Relaxed structures from a DFT study of the ligand transfer F* + Hhfac → hfac* + HF, which hands hfac to a top Ga atom (originally bonded to 3 N and 3 F) on GaN(0001), with three F for every four top Ga atoms

They can include metastable forms and reference structures, such as a clean host or a free molecule. Learned potentials proposed many of the starting structures, and made any amorphous part.

A slab (C5F18Ga64H14N64O2), relaxed in r2SCAN+rVV10 with the first 76 atoms held:
167
Lattice="12.7081 0 0 -6.3541 11.0056 0 0 0 30" pbc="T T F"
H 1.577 0.924 6
H 4.777 0.924 6
H 7.931 0.924 6
H 11.131 0.924 6
H 0 3.655 6
H 6.354 3.655 6
H -1.6 6.427 6
H 1.6 6.427 6
H 4.754 6.427 6
H 7.954 6.427 6
H -3.177 9.158 6
H 3.177 9.158 6
N 1.592 0.915 7.02
N 4.763 0.915 7.02
N 7.946 0.915 7.02
N 11.117 0.915 7.02
N 0 3.672 7.02
N 3.177 3.668 6.953
N 6.354 3.672 7.02
N 9.531 3.668 6.953
N -1.585 6.418 7.02
N 1.586 6.418 7.02
N 4.769 6.418 7.02
N 7.94 6.418 7.02
N -3.177 9.175 7.02
N 0 9.171 6.953
N 3.177 9.175 7.02
N 6.354 9.171 6.953
Ga 0 1.834 7.64
Ga 6.354 1.834 7.64
Ga 3.177 1.913 7.603
Ga 9.531 1.913 7.603
Ga -1.657 4.546 7.603
Ga 1.657 4.546 7.603
Ga 4.697 4.546 7.603
Ga 8.011 4.546 7.603
Ga -3.177 7.337 7.64
Ga 3.177 7.337 7.64
Ga 0 7.416 7.603
Ga 6.354 7.416 7.603
Ga -4.834 10.049 7.603
Ga -1.52 10.049 7.603
Ga 1.52 10.049 7.603
Ga 4.834 10.049 7.603
N 0 1.834 9.559
N 3.177 1.834 9.559
N 6.354 1.834 9.559
N 9.531 1.834 9.559
N -1.589 4.586 9.559
N 1.589 4.586 9.559
N 4.766 4.586 9.559
N 7.943 4.586 9.559
N -3.177 7.337 9.559
N 0 7.337 9.559
N 3.177 7.337 9.559
N 6.354 7.337 9.559
N -4.766 10.088 9.559
N -1.589 10.088 9.559
N 1.589 10.088 9.559
N 4.766 10.088 9.559
Ga 1.589 0.917 10.197
Ga 4.766 0.917 10.197
Ga 7.943 0.917 10.197
Ga 11.12 0.917 10.197
Ga 0 3.668 10.197
Ga 3.177 3.668 10.197
Ga 6.354 3.668 10.197
Ga 9.531 3.668 10.197
Ga -1.589 6.42 10.197
Ga 1.588 6.42 10.197
Ga 4.765 6.42 10.197
Ga 7.943 6.42 10.197
Ga -3.177 9.171 10.197
Ga 0 9.171 10.197
Ga 3.177 9.171 10.197
Ga 6.354 9.171 10.197
N 1.579 0.935 12.15
N 4.761 0.927 12.138
N 7.929 0.909 12.13
N 6.368 3.705 12.137
N 9.511 3.678 12.147
N -1.591 6.421 12.138
N 1.589 6.404 12.134
N 4.752 6.413 12.128
N 7.955 6.447 12.149
N -3.147 9.175 12.11
N 0.023 9.155 12.133
N 3.181 9.167 12.147
N 6.348 9.172 12.11
N 11.107 0.909 12.161
N -0.007 3.647 12.153
N 3.179 3.64 12.16
Ga -4.755 10.08 12.703
Ga -0.021 1.813 12.835
Ga 9.502 1.84 12.792
Ga 6.352 1.863 12.753
Ga -1.6 4.584 12.78
Ga 1.592 4.567 12.779
Ga 4.759 4.581 12.794
Ga 7.947 4.626 12.829
Ga 0.003 7.325 12.787
Ga 3.17 7.33 12.774
Ga 6.336 7.347 12.753
Ga -3.157 7.366 12.793
Ga -1.555 10.089 12.759
Ga 1.59 10.085 12.799
Ga 4.778 10.07 12.802
Ga 3.177 1.809 12.853
N -4.726 10.044 14.577
N 6.348 1.918 14.651
N 9.455 1.852 14.722
N -1.602 4.586 14.708
N 1.586 4.563 14.73
N 4.741 4.587 14.734
N 0.017 7.303 14.733
N 3.155 7.329 14.719
N 6.293 7.362 14.673
N -1.505 10.072 14.674
N -0.05 1.791 14.833
N 7.952 4.714 14.825
N -3.127 7.416 14.753
N 4.816 10.024 14.761
N 1.604 10.075 14.758
N 3.182 1.764 14.87
Ga -0.034 3.651 15.288
Ga 1.59 6.404 15.291
Ga 4.754 6.416 15.325
Ga 7.933 6.613 15.312
Ga -3.14 9.281 15.33
Ga 1.559 0.761 15.416
Ga 4.879 0.851 15.384
Ga 7.858 0.907 15.366
Ga 10.999 0.85 15.407
Ga 3.183 3.639 15.399
Ga 6.355 3.717 15.368
Ga 9.52 3.692 15.394
Ga -1.586 6.417 15.376
Ga 0.02 9.148 15.411
Ga 3.198 9.19 15.351
Ga 6.481 9.19 15.394
F 6.384 0.465 16.677
F 7.716 8.09 16.654
F -3.155 10.596 16.695
F -5.961 10.87 16.686
F 9.855 0.248 16.768
F 9.687 3.403 17.121
F 6.338 3.552 17.117
F 0.091 3.88 17.109
F -1.787 6.284 17.119
F 4.729 6.582 17.102
O 2.615 8.485 17.062
F -0.223 8.784 17.122
F 3.036 3.718 17.156
H 0.692 5.003 17.322
O 1.228 5.954 17.366
F 5.104 9.238 17.774
C 3.035 8.168 18.193
C 1.54 6.268 18.61
C 4.266 8.891 18.767
C 2.388 7.241 19.028
F 3.872 10.001 19.389
F -0.405 5.282 19.476
F 1.42 4.114 19.558
F 4.925 8.127 19.626
C 0.909 5.341 19.663
H 2.645 7.244 20.077
F 1.148 5.793 20.896

A slab (C5F18Ga64H14N64O2), relaxed in r2SCAN+rVV10 with the first 76 atoms held:
167
Lattice="12.7081 0 0 -6.3541 11.0056 0 0 0 30" pbc="T T F"
H 1.577 0.924 6
H 4.777 0.924 6
H 7.931 0.924 6
H 11.131 0.924 6
H 0 3.655 6
H 6.354 3.655 6
H -1.6 6.427 6
H 1.6 6.427 6
H 4.754 6.427 6
H 7.954 6.427 6
H -3.177 9.158 6
H 3.177 9.158 6
N 1.592 0.915 7.02
N 4.763 0.915 7.02
N 7.946 0.915 7.02
N 11.117 0.915 7.02
N 0 3.672 7.02
N 3.177 3.668 6.953
N 6.354 3.672 7.02
N 9.531 3.668 6.953
N -1.585 6.418 7.02
N 1.586 6.418 7.02
N 4.769 6.418 7.02
N 7.94 6.418 7.02
N -3.177 9.175 7.02
N 0 9.171 6.953
N 3.177 9.175 7.02
N 6.354 9.171 6.953
Ga 0 1.834 7.64
Ga 6.354 1.834 7.64
Ga 3.177 1.913 7.603
Ga 9.531 1.913 7.603
Ga -1.657 4.546 7.603
Ga 1.657 4.546 7.603
Ga 4.697 4.546 7.603
Ga 8.011 4.546 7.603
Ga -3.177 7.337 7.64
Ga 3.177 7.337 7.64
Ga 0 7.416 7.603
Ga 6.354 7.416 7.603
Ga -4.834 10.049 7.603
Ga -1.52 10.049 7.603
Ga 1.52 10.049 7.603
Ga 4.834 10.049 7.603
N 0 1.834 9.559
N 3.177 1.834 9.559
N 6.354 1.834 9.559
N 9.531 1.834 9.559
N -1.589 4.586 9.559
N 1.589 4.586 9.559
N 4.766 4.586 9.559
N 7.943 4.586 9.559
N -3.177 7.337 9.559
N 0 7.337 9.559
N 3.177 7.337 9.559
N 6.354 7.337 9.559
N -4.766 10.088 9.559
N -1.589 10.088 9.559
N 1.589 10.088 9.559
N 4.766 10.088 9.559
Ga 1.589 0.917 10.197
Ga 4.766 0.917 10.197
Ga 7.943 0.917 10.197
Ga 11.12 0.917 10.197
Ga 0 3.668 10.197
Ga 3.177 3.668 10.197
Ga 6.354 3.668 10.197
Ga 9.531 3.668 10.197
Ga -1.589 6.42 10.197
Ga 1.588 6.42 10.197
Ga 4.765 6.42 10.197
Ga 7.943 6.42 10.197
Ga -3.177 9.171 10.197
Ga 0 9.171 10.197
Ga 3.177 9.171 10.197
Ga 6.354 9.171 10.197
N 4.761 0.902 12.119
N 7.962 0.917 12.134
N 0.022 3.643 12.113
N 6.374 3.697 12.122
N 9.522 3.666 12.121
N -1.604 6.445 12.107
N 1.575 6.4 12.148
N 7.935 6.441 12.143
N -3.178 9.171 12.136
N 0.026 9.18 12.146
N 6.343 9.173 12.138
N 1.588 0.919 12.157
N 11.108 0.932 12.155
N 3.198 3.647 12.159
N 4.743 6.413 12.165
N 3.165 9.158 12.169
Ga 6.358 1.845 12.68
Ga -1.576 4.589 12.678
Ga -0.009 1.832 12.82
Ga 3.193 1.812 12.809
Ga 9.522 1.858 12.842
Ga 1.594 4.553 12.789
Ga 4.784 4.569 12.807
Ga 7.973 4.612 12.795
Ga -3.181 7.342 12.805
Ga -0.02 7.341 12.778
Ga 3.144 7.318 12.823
Ga 6.337 7.341 12.797
Ga -4.771 10.081 12.773
Ga -1.576 10.07 12.771
Ga 1.594 10.113 12.835
Ga 4.758 10.101 12.787
N -1.542 4.602 14.532
N 6.32 1.874 14.553
N 1.616 4.505 14.734
N 8.006 4.64 14.744
N -3.172 7.355 14.748
N -0.06 7.359 14.707
N -4.787 10.068 14.722
N -1.571 10.055 14.704
N 4.751 10.105 14.727
N 0.004 1.83 14.777
N 3.228 1.766 14.801
N 9.489 1.897 14.809
N 4.828 4.537 14.786
N 3.086 7.285 14.809
N 6.31 7.347 14.75
N 1.608 10.166 14.838
Ga 1.59 0.901 15.325
Ga 4.874 0.861 15.286
Ga 6.488 3.63 15.267
Ga -1.612 6.329 15.338
Ga 1.427 6.331 15.334
Ga -3.167 9.174 15.341
Ga 3.173 9.165 15.333
Ga 6.32 9.176 15.295
Ga 7.827 1.061 15.418
Ga 3.212 3.628 15.392
Ga -0.083 3.709 15.379
Ga 9.668 3.774 15.436
Ga 4.746 6.382 15.364
Ga 7.969 6.446 15.437
Ga 0.007 9.185 15.421
Ga 11.077 0.976 15.453
F -2.789 5.405 16.639
F 0.1 5.516 16.6
F 6.083 0.485 16.693
F 7.54 2.753 16.671
F -1.449 3.135 16.654
F 10.725 0.52 17.133
F 1.396 0.66 17.13
F 3.094 3.545 17.15
F 4.681 6.205 17.142
F 7.567 6.738 17.137
F 0.365 8.75 17.099
O 3.896 8.867 17.099
F -3.137 9.361 17.099
O 6.604 9.565 17.358
H -5.487 10.43 17.404
F 2.163 6.835 17.775
C 4.093 8.195 18.129
C 6.395 8.965 18.531
C 2.906 7.421 18.739
C 5.289 8.272 18.887
F -4.25 8.161 19.365
F 2.129 8.29 19.384
F -4.599 10.301 19.422
C -5.166 9.099 19.544
F 3.299 6.482 19.584
H 5.314 7.759 19.836
F 7.063 8.987 20.79

A slab (C5F18Ga64H14N64O2), relaxed in r2SCAN+rVV10 with the first 76 atoms held:
167
Lattice="12.7081 0 0 -6.3541 11.0056 0 0 0 30" pbc="T T F"
H 1.577 0.924 6
H 4.777 0.924 6
H 7.931 0.924 6
H 11.131 0.924 6
H 0 3.655 6
H 6.354 3.655 6
H -1.6 6.427 6
H 1.6 6.427 6
H 4.754 6.427 6
H 7.954 6.427 6
H -3.177 9.158 6
H 3.177 9.158 6
N 1.592 0.915 7.02
N 4.763 0.915 7.02
N 7.946 0.915 7.02
N 11.117 0.915 7.02
N 0 3.672 7.02
N 3.177 3.668 6.953
N 6.354 3.672 7.02
N 9.531 3.668 6.953
N -1.585 6.418 7.02
N 1.586 6.418 7.02
N 4.769 6.418 7.02
N 7.94 6.418 7.02
N -3.177 9.175 7.02
N 0 9.171 6.953
N 3.177 9.175 7.02
N 6.354 9.171 6.953
Ga 0 1.834 7.64
Ga 6.354 1.834 7.64
Ga 3.177 1.913 7.603
Ga 9.531 1.913 7.603
Ga -1.657 4.546 7.603
Ga 1.657 4.546 7.603
Ga 4.697 4.546 7.603
Ga 8.011 4.546 7.603
Ga -3.177 7.337 7.64
Ga 3.177 7.337 7.64
Ga 0 7.416 7.603
Ga 6.354 7.416 7.603
Ga -4.834 10.049 7.603
Ga -1.52 10.049 7.603
Ga 1.52 10.049 7.603
Ga 4.834 10.049 7.603
N 0 1.834 9.559
N 3.177 1.834 9.559
N 6.354 1.834 9.559
N 9.531 1.834 9.559
N -1.589 4.586 9.559
N 1.589 4.586 9.559
N 4.766 4.586 9.559
N 7.943 4.586 9.559
N -3.177 7.337 9.559
N 0 7.337 9.559
N 3.177 7.337 9.559
N 6.354 7.337 9.559
N -4.766 10.088 9.559
N -1.589 10.088 9.559
N 1.589 10.088 9.559
N 4.766 10.088 9.559
Ga 1.589 0.917 10.197
Ga 4.766 0.917 10.197
Ga 7.943 0.917 10.197
Ga 11.12 0.917 10.197
Ga 0 3.668 10.197
Ga 3.177 3.668 10.197
Ga 6.354 3.668 10.197
Ga 9.531 3.668 10.197
Ga -1.589 6.42 10.197
Ga 1.588 6.42 10.197
Ga 4.765 6.42 10.197
Ga 7.943 6.42 10.197
Ga -3.177 9.171 10.197
Ga 0 9.171 10.197
Ga 3.177 9.171 10.197
Ga 6.354 9.171 10.197
N 4.76 0.92 12.129
N 7.96 0.909 12.093
N 11.141 0.905 12.129
N -0.019 3.655 12.148
N 6.347 3.69 12.127
N 9.497 3.673 12.118
N -1.6 6.435 12.118
N 1.585 6.41 12.139
N 3.189 9.149 12.147
N 0.022 9.214 12.131
N 6.372 9.158 12.142
N 1.59 0.922 12.166
N 3.147 3.659 12.162
N 4.754 6.417 12.16
N 7.949 6.418 12.168
N -3.154 9.172 12.159
Ga 6.376 1.834 12.702
Ga 9.535 1.83 12.732
Ga -1.627 4.586 12.729
Ga -0.003 7.374 12.713
Ga -0.008 1.83 12.827
Ga 3.194 1.827 12.834
Ga 1.555 4.579 12.828
Ga 4.742 4.565 12.793
Ga 7.93 4.577 12.836
Ga -3.172 7.341 12.815
Ga 3.157 7.321 12.818
Ga 6.353 7.327 12.794
Ga -4.751 10.085 12.781
Ga -1.561 10.109 12.821
Ga 1.626 10.113 12.797
Ga 4.779 10.077 12.772
N 6.434 1.84 14.562
N 9.559 1.81 14.613
N -1.705 4.615 14.632
N -0.038 7.447 14.609
N 4.723 4.547 14.734
N 4.802 10.05 14.714
N -4.75 10.069 14.738
N 1.699 10.155 14.74
N -0.014 1.825 14.815
N 3.224 1.795 14.812
N 1.492 4.588 14.799
N 7.91 4.571 14.827
N -3.151 7.337 14.796
N 3.114 7.293 14.803
N 6.343 7.323 14.769
N -1.538 10.129 14.785
Ga -1.512 6.409 15.224
Ga 1.61 0.915 15.339
Ga 4.742 6.363 15.331
Ga 1.417 6.458 15.347
Ga 6.369 9.155 15.285
Ga 11.053 0.898 15.362
Ga 4.956 0.992 15.425
Ga 7.959 1.004 15.409
Ga 9.512 3.546 15.397
Ga 6.306 3.569 15.353
Ga -0.181 3.703 15.392
Ga 7.952 6.408 15.409
Ga -3.121 9.193 15.37
Ga 3.197 9.157 15.373
Ga 0.106 9.274 15.393
Ga 3.139 3.645 15.454
F 6.437 0.214 16.629
F 8.161 2.578 16.65
F -0.265 5.787 16.62
F 5.22 2.651 16.677
F -1.605 3.149 16.683
F 1.01 8.46 16.786
F 10.163 0.396 16.872
F 1.393 0.624 17.145
F 2.575 3.601 17.133
F 4.921 6.1 17.102
O 4.042 8.728 17.092
F -3.092 9.322 17.137
F 7.958 6.524 17.174
O 6.676 9.513 17.371
H -5.42 10.391 17.41
F 2.409 6.516 17.759
C 4.237 8.04 18.111
C 6.503 8.884 18.536
C 3.075 7.209 18.708
C 5.428 8.14 18.881
F 2.219 8.046 19.291
F -4.136 8.119 19.396
F -4.515 10.255 19.425
F 3.509 6.34 19.609
C -5.067 9.047 19.553
H 5.472 7.611 19.82
F 7.154 8.941 20.798

A slab (C5F17Ga64H13N64O2), relaxed in r2SCAN+rVV10 with the first 76 atoms held:
165
Lattice="12.7081 0 0 -6.3541 11.0056 0 0 0 30" pbc="T T F"
H 1.577 0.924 6
H 4.777 0.924 6
H 7.931 0.924 6
H 11.131 0.924 6
H 0 3.655 6
H 6.354 3.655 6
H -1.6 6.427 6
H 1.6 6.427 6
H 4.754 6.427 6
H 7.954 6.427 6
H -3.177 9.158 6
H 3.177 9.158 6
N 1.592 0.915 7.02
N 4.763 0.915 7.02
N 7.946 0.915 7.02
N 11.117 0.915 7.02
N 0 3.672 7.02
N 3.177 3.668 6.953
N 6.354 3.672 7.02
N 9.531 3.668 6.953
N -1.585 6.418 7.02
N 1.586 6.418 7.02
N 4.769 6.418 7.02
N 7.94 6.418 7.02
N -3.177 9.175 7.02
N 0 9.171 6.953
N 3.177 9.175 7.02
N 6.354 9.171 6.953
Ga 0 1.834 7.64
Ga 6.354 1.834 7.64
Ga 3.177 1.913 7.603
Ga 9.531 1.913 7.603
Ga -1.657 4.546 7.603
Ga 1.657 4.546 7.603
Ga 4.697 4.546 7.603
Ga 8.011 4.546 7.603
Ga -3.177 7.337 7.64
Ga 3.177 7.337 7.64
Ga 0 7.416 7.603
Ga 6.354 7.416 7.603
Ga -4.834 10.049 7.603
Ga -1.52 10.049 7.603
Ga 1.52 10.049 7.603
Ga 4.834 10.049 7.603
N 0 1.834 9.559
N 3.177 1.834 9.559
N 6.354 1.834 9.559
N 9.531 1.834 9.559
N -1.589 4.586 9.559
N 1.589 4.586 9.559
N 4.766 4.586 9.559
N 7.943 4.586 9.559
N -3.177 7.337 9.559
N 0 7.337 9.559
N 3.177 7.337 9.559
N 6.354 7.337 9.559
N -4.766 10.088 9.559
N -1.589 10.088 9.559
N 1.589 10.088 9.559
N 4.766 10.088 9.559
Ga 1.589 0.917 10.197
Ga 4.766 0.917 10.197
Ga 7.943 0.917 10.197
Ga 11.12 0.917 10.197
Ga 0 3.668 10.197
Ga 3.177 3.668 10.197
Ga 6.354 3.668 10.197
Ga 9.531 3.668 10.197
Ga -1.589 6.42 10.197
Ga 1.588 6.42 10.197
Ga 4.765 6.42 10.197
Ga 7.943 6.42 10.197
Ga -3.177 9.171 10.197
Ga 0 9.171 10.197
Ga 3.177 9.171 10.197
Ga 6.354 9.171 10.197
N 7.929 0.929 12.133
N 11.114 0.891 12.109
N 9.536 3.645 12.142
N -0.01 3.66 12.091
N 3.19 3.673 12.148
N -1.578 6.432 12.133
N 1.598 6.418 12.125
N -0.02 9.187 12.131
N 3.148 9.154 12.135
N 6.37 9.17 12.142
N 1.602 0.919 12.157
N 4.755 0.932 12.156
N 6.361 3.684 12.157
N 4.763 6.444 12.15
N 7.983 6.397 12.154
N -3.199 9.172 12.171
Ga -0.014 1.835 12.728
Ga -1.579 4.582 12.734
Ga 1.568 4.571 12.739
Ga 4.754 10.06 12.742
Ga 6.345 1.848 12.806
Ga 9.541 1.803 12.771
Ga 3.175 1.855 12.841
Ga 4.771 4.611 12.805
Ga 7.969 4.561 12.833
Ga -3.153 7.339 12.828
Ga 3.158 7.332 12.817
Ga 6.392 7.328 12.765
Ga 0.024 7.352 12.755
Ga -1.608 10.101 12.807
Ga 1.566 10.103 12.766
Ga -4.782 10.103 12.857
N -0.077 1.85 14.609
N 1.507 4.533 14.628
N -1.569 4.59 14.648
N 9.563 1.745 14.722
N 6.355 1.854 14.743
N 6.457 7.312 14.686
N 0.072 7.375 14.686
N 4.71 10.025 14.654
N -1.619 10.11 14.748
N 1.548 10.116 14.701
N 3.163 1.896 14.842
N 8.027 4.512 14.82
N 4.777 4.664 14.76
N -3.086 7.325 14.809
N 3.118 7.327 14.809
N -4.825 10.134 14.869
Ga -1.44 6.379 15.247
Ga 11.182 0.837 15.315
Ga 7.941 0.922 15.336
Ga 9.665 3.569 15.319
Ga 4.802 6.536 15.347
Ga -0.026 9.191 15.329
Ga 3.13 9.18 15.328
Ga 4.764 0.939 15.412
Ga 1.469 1.055 15.398
Ga -0.035 3.619 15.424
Ga 6.356 3.682 15.411
Ga 3.124 3.804 15.363
Ga 1.549 6.277 15.41
Ga 8.019 6.382 15.396
Ga 6.255 9.141 15.385
Ga -3.189 9.191 15.437
F -0.056 5.639 16.616
F 12.286 0.183 16.71
F 1.219 2.631 16.678
F 10.908 3.06 16.702
F 2.87 5.217 16.691
F 5.111 8.084 16.676
O 2.998 10.13 16.993
O 8.061 1.628 17.12
F 6.008 3.835 17.13
F 0.204 9.04 17.088
F 4.941 0.903 17.163
F 7.96 6.378 17.152
F -3.253 9.206 17.19
F 2.485 7.633 17.78
C 2.432 9.973 18.125
C 8.029 1.271 18.337
C 2.522 8.577 18.751
F 8.173 3.568 18.863
C 1.881 11.004 18.859
C 7.71 2.411 19.326
F 3.689 8.447 19.385
F 6.399 2.496 19.526
F 1.54 8.339 19.605
H 1.616 10.826 19.891
F 8.296 2.168 20.51

A slab (C5F18Ga64H14N64O2), relaxed in r2SCAN+rVV10 with the first 76 atoms held:
167
Lattice="12.7081 0 0 -6.3541 11.0056 0 0 0 30" pbc="T T F"
H 1.577 0.924 6
H 4.777 0.924 6
H 7.931 0.924 6
H 11.131 0.924 6
H 0 3.655 6
H 6.354 3.655 6
H -1.6 6.427 6
H 1.6 6.427 6
H 4.754 6.427 6
H 7.954 6.427 6
H -3.177 9.158 6
H 3.177 9.158 6
N 1.592 0.915 7.02
N 4.763 0.915 7.02
N 7.946 0.915 7.02
N 11.117 0.915 7.02
N 0 3.672 7.02
N 3.177 3.668 6.953
N 6.354 3.672 7.02
N 9.531 3.668 6.953
N -1.585 6.418 7.02
N 1.586 6.418 7.02
N 4.769 6.418 7.02
N 7.94 6.418 7.02
N -3.177 9.175 7.02
N 0 9.171 6.953
N 3.177 9.175 7.02
N 6.354 9.171 6.953
Ga 0 1.834 7.64
Ga 6.354 1.834 7.64
Ga 3.177 1.913 7.603
Ga 9.531 1.913 7.603
Ga -1.657 4.546 7.603
Ga 1.657 4.546 7.603
Ga 4.697 4.546 7.603
Ga 8.011 4.546 7.603
Ga -3.177 7.337 7.64
Ga 3.177 7.337 7.64
Ga 0 7.416 7.603
Ga 6.354 7.416 7.603
Ga -4.834 10.049 7.603
Ga -1.52 10.049 7.603
Ga 1.52 10.049 7.603
Ga 4.834 10.049 7.603
N 0 1.834 9.559
N 3.177 1.834 9.559
N 6.354 1.834 9.559
N 9.531 1.834 9.559
N -1.589 4.586 9.559
N 1.589 4.586 9.559
N 4.766 4.586 9.559
N 7.943 4.586 9.559
N -3.177 7.337 9.559
N 0 7.337 9.559
N 3.177 7.337 9.559
N 6.354 7.337 9.559
N -4.766 10.088 9.559
N -1.589 10.088 9.559
N 1.589 10.088 9.559
N 4.766 10.088 9.559
Ga 1.589 0.917 10.197
Ga 4.766 0.917 10.197
Ga 7.943 0.917 10.197
Ga 11.12 0.917 10.197
Ga 0 3.668 10.197
Ga 3.177 3.668 10.197
Ga 6.354 3.668 10.197
Ga 9.531 3.668 10.197
Ga -1.589 6.42 10.197
Ga 1.588 6.42 10.197
Ga 4.765 6.42 10.197
Ga 7.943 6.42 10.197
Ga -3.177 9.171 10.197
Ga 0 9.171 10.197
Ga 3.177 9.171 10.197
Ga 6.354 9.171 10.197
N 1.595 0.929 12.133
N 7.924 0.923 12.13
N 11.091 0.906 12.13
N -0.023 3.644 12.106
N 3.185 3.66 12.139
N 6.346 3.681 12.146
N 9.516 3.67 12.148
N -1.572 6.399 12.146
N 1.612 6.429 12.114
N -3.146 9.142 12.126
N 0.004 9.178 12.125
N 6.358 9.177 12.137
N 4.743 0.933 12.158
N 4.774 6.438 12.171
N 7.956 6.437 12.164
N 3.176 9.157 12.155
Ga 1.57 4.58 12.693
Ga -4.73 10.083 12.725
Ga -0.02 1.815 12.752
Ga 6.342 1.848 12.783
Ga 9.508 1.837 12.783
Ga 3.155 1.851 12.844
Ga -1.589 4.557 12.792
Ga 4.755 4.598 12.816
Ga 7.933 4.6 12.814
Ga -3.142 7.321 12.832
Ga 0.026 7.339 12.752
Ga 3.174 7.324 12.842
Ga 6.371 7.357 12.841
Ga -1.58 10.091 12.778
Ga 1.584 10.094 12.762
Ga 4.768 10.082 12.778
N 1.515 4.566 14.56
N -4.661 10.091 14.615
N -0.065 1.788 14.659
N 6.341 1.841 14.725
N 9.482 1.828 14.734
N 0.071 7.361 14.666
N -1.553 10.107 14.712
N 1.597 10.108 14.706
N 4.772 10.078 14.745
N -1.58 4.511 14.756
N 4.727 4.603 14.762
N 7.918 4.61 14.758
N -3.063 7.296 14.808
N 3.142 7.326 14.833
N 6.391 7.417 14.815
N 3.125 1.869 14.887
Ga 4.746 0.922 15.327
Ga 7.915 0.917 15.304
Ga 11.088 0.921 15.346
Ga 0.055 3.604 15.325
Ga -1.423 6.346 15.312
Ga 0.016 9.164 15.329
Ga 3.175 9.172 15.299
Ga 6.449 9.308 15.305
Ga 1.485 0.899 15.398
Ga 6.323 3.694 15.378
Ga 9.495 3.67 15.389
Ga 3.057 3.788 15.393
Ga 1.548 6.285 15.417
Ga 7.981 6.441 15.443
Ga -3.123 9.166 15.356
Ga 4.778 6.433 15.464
F -0.078 5.756 16.647
F 1.166 2.884 16.685
F 2.7 5.206 16.694
F -5.844 10.854 16.672
F 5.057 0.898 17.136
F 10.868 0.97 17.112
F 6.184 3.49 17.121
F 9.561 3.573 17.143
F 0.089 9.006 17.089
F -3.249 9.469 17.083
O 2.87 9.717 17.119
F 4.989 6.54 17.198
F 8.146 6.496 17.183
O 7.419 0.885 17.355
H 6.332 1.014 17.375
F 5.367 9.041 17.711
C 3.358 10.203 18.159
C 7.984 0.895 18.563
C 4.65 9.575 18.717
C 9.059 0.171 18.952
F 7.776 3.103 19.352
F 5.398 10.446 19.369
F 6.019 1.833 19.452
F 4.304 8.588 19.545
C 7.347 1.87 19.565
H 9.47 0.379 19.929
F 7.67 1.517 20.816
